Computed values

1. CuAu5Si (space group P4/mmm, no. 123): DFT (r2SCAN) mean Bader atomic volume of copper 11.8 Å3, mean Bader atomic volume of gold 19.1 Å3, mean Bader atomic volume of silicon 10.3 Å3
2. TbBiNi2O6 (space group R3, no. 146): r²SCAN+U m_h (∥ ab) 6.8 m₀, hole effective mass along c 4.9 m₀